First-principles data

DFT-HSE06 run on monoclinic HfO₂, osmium on the hafnium site, charge -3, spin 1/2, about C1 symmetry, nucleus: Hf with 7 O at 2.05 to 2.21 Å, 3.52 Å from the atom with the most spin, mean of 2 alike (remark: hardly checked against measurements for such a metal; this charge is never the stable one; the isotropic part lacks core polarization) finished: ¹⁷⁷Hf A-tensor eigenvalue of smallest magnitude = 8.39 MHz, intermediate-magnitude principal value of the ¹⁷⁷Hf hyperfine tensor = 8.69 MHz, ¹⁷⁷Hf A-tensor eigenvalue of largest magnitude = 10.3 MHz
HISS run on α-Al₂O₃, nickel on the aluminum site, spin-polarized, total moment 1 μB at charge state 0 and 2 μB at charge state -1 (remark: such values missed their lab check) finished: luminescence band width at 0 K for capture of an electron by the defect with charge 0 = 0.83 eV, FWHM at 0 K of the luminescence from hole capture by a centre of charge -1 = 0.70 eV
LAK on r²SCAN geometries run on amorphous indium gallium zinc oxide with an atomic ratio of In:Ga:Zn = 3:2:1, O atom (bonded to 2 In and 2 Ga; 3.22 Å from the defect) at an O vacancy holding two H (charge 0; as two H on metals; the missing O was bonded to 1 In and 2 Ga; nearest metals Ga at 2.1 Å, In at 2.1 Å, Ga at 2.4 Å, Ga at 3.2 Å and In at 3.7 Å) (remark: such values missed their lab check; a learned potential made the glass) finished: ¹⁷O quadrupole coupling constant (C_Q) = 3.27 MHz
HSE06 on r²SCAN geometries run on amorphous InGaZnO4 of low density (5.24 g/cm³), Ga atom (bonded to 4 O; to 5 O without the defect; 2.60 Å from the defect) at an O vacancy with one H 3.1 Å away (charge -1; as H on metal; the missing O was bonded to 1 In, 2 Ga and 1 Zn; the metals nearest to the vacant site are Zn at 1.6 Å, In at 2.0 Å, Ga at 2.3 Å, In at 3.2 Å and Ga at 3.4 Å) (remark: such values missed their lab check; a learned potential made the glass; it may ionize in a larger cell; metals trap two of the electrons, and in HSE06 such forms are almost never as stable as charge +1; the sign means little, as η is near 1) finished: ⁷¹Ga QCC (C_Q) = -21.5 MHz
one-shot HSE06 on r²SCAN+rVV10 orbitals and geometries run on a free-standing (001) film of 6 cation layers cut from antipolar orthorhombic (Pbca) ZrO2, indexed on a 10.1 × 5.3 × 5.1 Å cell, bare, doped with 1 Al for Zr and 1 interstitial H per 53 Å² cell, dopants in the second cation layer (remark: the same calculation in r2SCAN+rVV10 missed its lab check; includes a lasting rearrangement of the host; includes a lasting rearrangement of the host with the dopants in the middle; includes a rearrangement of a face with the dopants in the middle) finished: solute segregation energy E_segr from the film's mid-thickness (negative for favourable segregation) = -1.234 eV per Al
optB88-vdW//rev-vdW-DF2 run on the reaction Ru(CH2CHCHCH2)(PhEt)* + O* → Ru(PhEt)* + CH2CHCHCH2O* on Ru(10-15) precovered with 5.9 O per nm², 1.69 nm² cell, PhEt: ethylbenzene (remark: the same calculation in rev-vdW-DF2 missed its lab check on clean surfaces' barriers; the layer rearranges into a higher form than its reference, and a lower one may exist; the search may have missed a lower arrangement of the layer; only an estimate, as no saddle converged; the clean surface's cell may differ in width; the clean surface's value is doubtful) finished: transition-state destabilization relative to the clean surface, both energies referenced to the gas (positive = less stable) = 1.66 eV
r²SCAN+rVV10 run on a-Ga₂O₃, reaction Ga-O + H2 → Ga-H + H-O of one molecule with one Ga-O bond, in the pre-reaction complex at one representative 1.92 Å Ga–O bond, attacked Ga coordinated by 5 O, leaving O by 3 Ga at 113° and 115° to that bond (remark: a learned potential made the glass) finished: Bader charge on the attacked Ga atom = 1.97 e, AIM charge on the departing oxygen atom = -1.30 e, AIM charge on the attacking hydrogen atom from the reactant molecule = -0.04 e, Bader charge on the transferred H atom = 0.02 e
DFT-PBEsol run on α-cristobalite SiO2(101) with 4.9 single silanols per nm², band of the umbrella of CH3 bonded to Hf (one mode per cell) at the reacting site after the step O-H* + Hf(MeCp)2Me(OMe) → O-Hf(MeCp)Me(OMe)* + MeCpH, 1.6 nm² cell (remark: not checked against measurements; the product may have lower forms; rough, from few k-points) finished: IR band intensity per simulation cell (sum over both field directions parallel to the surface) = 8.9 km/mol
HSE06 on r²SCAN+rVV10 geometries run on (Sr, Sn)-codoped w-AlN with Sr on 12.5% and Sn on 12.5% of cation sites, stress-free, single Al₃₆Sr₆Sn₆N₄₈ special quasirandom structure, lowest-barrier path found without constraints for polarization reversal in 48 formula units (remark: not checked against measurements) finished: polarization reversal barrier = 65.0 meV per formula unit
r²SCAN+rVV10 run on a shorted capacitor of wurtzite Ga0.67Sc0.33N (0001) between W(110) electrodes, 8 cation planes thick, ordered alloy with zigzag chains of the rarer cation, bcc W strained to fit the film, single domain, at the interface that the polarization points toward (remark: not checked against measurements; an interface reacted) finished: area-normalised count of contacts from film nitrogen to electrode tungsten = 1.2 per nm², shortest N(film)–W(electrode) distance = 2.49 Å, avg. contact length, film N to electrode W = 2.49 Å, area-normalised count of contacts from film gallium to electrode tungsten = 18.8 per nm², shortest Ga(film)–W(electrode) distance = 2.64 Å, avg. contact length, film Ga to electrode W = 2.94 Å
DFT-HSE06 run on monoclinic HfO₂ (P21/c) in which lanthanum takes 12.5% of the metal sites by successively filling neighboring metal planes normal to the polar phase's c axis and is compensated by vacancies at 3.12% of the oxygen positions, supercell of Hf₂₈La₄O₆₂, σij = 0 for all components (remark: not checked against measurements) finished: calculated VBM–CBM gap (counting any defect levels) = 5.7 eV
LC-ωPBE-D3(BJ)/SMD//B3LYP-D4 run on the aqueous cleavage of the Si-Si bond of SiH(SiH3)2-SiH3 (a cluster model of silicon) by HF2⁻, 6 further explicit waters, etchant at 1 mol/L, associative path (remark: this method missed its lab check) finished: G(reactant complex) − G(separated reactants) at 25 °C = 33.1 kJ/mol, G_rel of the 1st TS (forming Si–F bond, 25 °C, zero at separated reactants) = 83.4 kJ/mol, G_rel of the 1st intermediate (adduct, T = 25 °C, referenced to separated reactants) = 75.7 kJ/mol, G(INT2) − G(separated reactants) at 25 °C (bond broken, new group on the center) = 129.2 kJ/mol, Gibbs free energy of TS3 (2 H transfers) relative to the separated reactants at 25 °C = 132.2 kJ/mol, relative Gibbs energy of the post-reaction complex (25 °C, separated reactants as zero) = -29.4 kJ/mol
harmonic transition-state theory on optB88-vdW//rev-vdW-DF2 run on adsorbed-state dissociation Co(CH₃CH(CH₂)NC(CH₃)NCH(CH₃)CH₃)* → Co* + CH₃CH(CH₂)NC(CH₃)NCH(CH₃)CH₃* on CoAl(110) terminated by both Al and Co (remark: the same calculation in rev-vdW-DF2 missed its lab check on barriers; the program warned about an electronic state; the barrier may be far too high, as the path may not begin at the reactant's lowest pose) finished: log10 kf(200 °C) in s⁻¹ = 4.2, log10 kf(300 °C) in s⁻¹ = 5.7, log10 kf(400 °C) in s⁻¹ = 6.7, base-10 logarithm of the per-site reverse rate constant in s⁻¹ at 300 °C and unit coverages = 3.3
PBEsol ΔSCF on r²SCAN+rVV10 geometries run on uncovered (0001) face of cobalt, surface Co atom (bonded to 9 Co, and to Cl and W of the adsorbate; 0.1 Å above the adsorbate-free surface's top heavy atom; one of 2 alike) beside reacted WOCl4 (split into Cl3OW (on Co) and Cl (on Co)), surface concentration Γ = 1.19 nm⁻² (remark: its lab check passed, but had no case like this; other products may be lower; about the mean of a spin-split line) finished: ΔEB(Co 2p3/2) relative to the substrate line = -0.24 eV
ωB97X-D3(BJ) run on reaction intermediate of InCl₃ + BBr₃ → InBrCl₂ + BBr₂Cl (ligand exchange, gas phase), 2S+1 = 1, both reactant-side and product-side bonds present finished: d(In–Cl) for the bond broken by the reaction = 2.51 Å, bond order (Mayer) of the In–Cl bond broken on going from reactants to products = 0.48, d(B–Br) for the bond broken by the reaction = 2.15 Å, bond order (Mayer) of the B–Br bond broken on going from reactants to products = 0.82, distance between the In and Br atoms that become bonded in the reaction = 2.57 Å, Mayer bond index of the In-Br bond that the reaction creates = 0.58
RPBE on r²SCAN geometries run on N5 Ta4 (I4/m), potassium on the tantalum site (remark: not checked against measurements) finished: K impurity formation energy, referenced to bulk K and bulk Ta = 5.27 eV
DFT-PBEsol run on a 3-atom Ti cluster on Si(111), with one CH3 on each top Si atom, unreacted with the surface (remark: the same calculation in r2SCAN+rVV10 missed its lab check; rests on an intact structure that is metastable against reacting with the surface) finished: E(heaped or upright) − E(flat-lying) = -0.16 eV
PBEsol on r²SCAN geometries run on Y atom inserted into amorphous Si₂N₂O, q = +1, midgap Fermi level, mean over the most stable site in each supercell (remark: not checked against measurements; a learned potential made the glass; the guest binds to a flaw of the glass in some cells; the glass settled further in some cells) finished: solution energy referenced to bulk Y = -2.57 eV, solution energy relative to an isolated Y atom = -7.19 eV
r²SCAN+rVV10 run on TiN/o-Hf₀.₅Zr₀.₅O₂/TiN stack in short circuit ((001)-oriented Pca2_1 film, N-terminated (111) electrodes), tFE = 10 cation layers, ordered cations, B1-TiN strained to the FE lattice, abrupt monodomain model, P vs. cubic fluorite (remark: the same calculation in HSE06 missed its lab check; an electrode reconstructed) finished: electron injection barrier at the electrode from which the polarization points away = 2.61 eV, Schottky barrier for electrons ΦBn (P toward the contact) = 4.27 eV, hole Schottky barrier height with polarization pointing away from the interface = 2.01 eV, Φp (P pointing toward the interface) = 0.36 eV
TASK on r²SCAN geometries run on ZnTe (space group F-43m) doped with 2.8×10²⁰ cm⁻³ Ga occupying 1.56% of the Zn sublattice, periodic dopant array, charge state q = 0, cell fixed to the undoped r2SCAN+rVV10 lattice, no SOC (remark: not checked against measurements) finished: folding-corrected conduction band slope dE/dk relative to the undoped band's, at the energy one electron per dopant would fill up to = 0.99, retained spectral weight (unfolded conduction band, at the level for 1 electron/dopant) = 93 %, Ga contribution to the conduction band at the energy reached by filling it with one electron per dopant = 0.4 %, pre-doping CB weight on the replaced atom at EF for 1 e⁻ per dopant = 0.8 %
optB88-vdW//rev-vdW-DF2 run on MoCl₄ adsorbed on the (110) facet of tetragonal-phase MoSi₂ terminated by molybdenum and silicon (remark: the same calculation in rev-vdW-DF2 missed its lab check) finished: binding energy to the surface (negative if bound) = -4.99 eV, formation energy relative to Mo(s), HCl(g) and H₂(g) = -5.79 eV
r²SCAN-D4//ωB97X-D3(BJ) run on gas-phase ReF₆ + AlH₃ ligand-exchange product complex before dissociation into ReHF₅ and AlH₂F, multiplicity: doublet (remark: not checked against measurements; strong spin-orbit coupling is left out) finished: ΔH_298 with respect to the isolated reactants = -199.8 kJ/mol
DFT-HSE06 run on an O vacancy with added N near the interface of monoclinic HfO2(001) on amorphous SiO2, 2.5 Å into the monoclinic HfO2 from interface 1 (remark: one site in one model) finished: total spin moment in charge state +2 = 1 μB, shortest bond length of the N atom, to O, charge state +2 = 1.337 Å, net atomic charge on the N atom from IAO population analysis, charge state +2 = -0.31 e, Hirshfeld spin moment of the N atom carrying the most spin, charge state +2 = 0.59 μB
PBEsol ΔSCF on r²SCAN+rVV10 geometries run on clean MgO(100) slab, C atom (bonded to H, O and 2 C; one of 4 alike) of intact adsorbed Ti(OiPr)4, surface concentration Γ = 0.57 nm⁻² (remark: its lab check passed, but had no case like this) finished: C 1s binding energy (referenced to the vacuum level of the adsorbate-free surface, calibrated to one measured line) = 290.78 eV
r²SCAN with half a core hole run on amorphous indium gallium zinc oxide with an atomic ratio of In:Ga:Zn = 5:1:6, O atom (of those within 4 Å) whose 1s level changes most at an O vacancy (charge +2) (remark: such values missed their lab check; a learned potential made the glass; some sites aren't minima in HSE06; some sites include a lasting rearrangement of the glass) finished: photon energy at which the O K-edge absorption cross-section rises to 0.25 Mb (mean of 28 sites, 1 eV broadening, calibrated on the experimental ZnO peak) = 531.26 eV, lower end of the range of oxygen K-edge onsets across 28 sites (defined at 0.25 Mb, 1 eV spectral broadening, energy axis calibrated with the measured ZnO peak) = 530.13 eV, O K-edge onset (σ = 0.25 Mb, 1 eV broadening, calibrated to expt. ZnO peak, max. of 28 sites) = 532.18 eV, standard deviation (1σ) of the O K-edge absorption onset over 28 sites = 0.52 eV, O K-edge absorption onset averaged over the 3 sites bonded to 2 In and 1 Zn (0.25 Mb threshold, 1 eV broadening, calibrated to the measured ZnO peak) = 530.94 eV, site-averaged O K-edge XANES onset energy (3 sites with 4 In nearest neighbors, 0.25 Mb cross-section criterion, 1 eV broadening, energy scale aligned with the measured ZnO peak) = 530.67 eV
RPBE ΔSCF on r²SCAN+rVV10 geometries run on bare Cu(100), surface Cu atom (bonded to 8 Cu, and to N of the adsorbate; 0.1 Å above the adsorbate-free surface's top heavy atom; one of 4 alike) beside intact adsorbed NO, coverage 0.99 per nm² finished: Cu 2p3/2 core-level binding energy (CLBE, Fermi-level reference, aligned to one measured peak) = 932.67 eV, ΔEB(Cu 2p3/2) relative to the substrate line = -0.14 eV
rev-vdW-DF2 run on Rh(CH₂CHCH₂)(CO)₂ on Rh(111) with 7.9 preadsorbed O atoms per nm², surface cell area 1.01 nm² (remark: the layer rearranges into a higher form than its reference, and a lower one may exist; the search may have missed a lower arrangement of the layer) finished: shortest Rh(adsorbate)–Rh(surface) bond length = 2.59 Å, d_min(C–Rh), adsorbate C to surface Rh = 1.99 Å, maximum Rh–C bond distance in the adsorbate = 2.20 Å, C–C bond distance in the adsorbate = 1.41 Å, C–O bond distance in the adsorbate = 1.17 Å
DD-PBE0 on HSE06 geometries run on cubic Y₂O₃, zirconium on the yttrium site adjacent to the oxygen vacancy, charge 0, spin 1/2, on the Y site with 6 O at a mean 2.28 Å, about C1 symmetry, nucleus: O with 1 Zr at 2.09 Å and 3 Y at 2.28 to 2.34 Å, 2.09 Å from the atom with the most spin finished: ¹⁷O isotropic hyperfine coupling constant = -3.17 MHz, anisotropic ¹⁷O hyperfine coupling constant b (A∥ = a + 2b) = -4.12 MHz, ¹⁷O nuclear quadrupole coupling e²Qq/h = -0.72 MHz, site spin magnetisation (Voronoi-cell integration) = 0.049 electrons
HSE06 on r²SCAN geometries run on amorphous indium gallium zinc oxide with an atomic ratio of In:Ga:Zn = 3:1:1, Zn atom (bonded to 4 O at 1.91 to 2.07 Å), quenched structure 8, no defects (remark: such values missed their lab check; a learned potential made the glass) finished: ⁶⁷Zn NMR quadrupolar coupling parameter C_Q = -24.8 MHz
DFT-HSE06 run on beta-SiC, aluminum on the silicon site adjacent to boron on the carbon site, 3C polytype, charge -1, spin 1/2, about C3v symmetry, nucleus: C with 4 Si at 1.87 to 1.91 Å, 2.98 Å from the atom with the most spin, mean of 3 alike finished: smallest-magnitude principal component of the carbon-13 HFC tensor = 13.5 MHz, middle principal component of the carbon-13 HFC tensor (ordered by magnitude) = 13.7 MHz, A(¹³C) principal value (largest in magnitude) = 27.7 MHz, core spin-polarisation contribution to the ¹³C Fermi contact term = -4.84 MHz
DFT-PBEsol run on AFE Pbca Hf₀.₅Zr₀.₅O₂ containing substitutional C (1.56% of anion sites) and compensating O vacancies (1.56% of O sites), unstressed, disorder represented by a single Hf₁₆Zr₁₆CO₆₂ quasirandom cell (remark: not checked against measurements) finished: min(apc, bpc, cpc) = 5.014 Å, intermediate pseudocubic lattice parameter = 5.080 Å, longest pseudocubic lattice constant = 5.234 Å
DFT-r2SCAN run on amorphous indium gallium zinc oxide with an atomic ratio of In:Ga:Zn = 2:1:2, O atom (bonded to 1 In, 1 Ga and 2 Zn; 3.24 Å from the defect) at interstitial H (charge -1; as H on metal; nearest metals In at 1.8 Å, Zn at 1.9 Å, Ga at 2.7 Å, Zn at 2.8 Å and In at 3.6 Å) (remark: not checked against measurements; a learned potential made the glass; usually not the lowest form at this charge; includes a lasting rearrangement of the glass; without the cell's charged background, about 0.2 eV higher per unit of positive charge; with the core hole its sign may differ) finished: initial-state O 1s binding energy relative to the average for oxygen in the defect-free film = 0.18 eV, initial-state O 1s core-level binding energy shift relative to the same atom in the defect-free structure = 0.12 eV